First-principles data

Q: What does r2SCAN+rVV10 give for RaCaMgP2 [Cmc21, orthorhombic]?
A: The energy separation between the two highest valence bands is 0.23 eV.

Task: estimate the r2SCAN+rVV10 result for Rb2AgAlAs2 [Ibam, orthorhombic].
Answer: electron band mass 0.16 m_e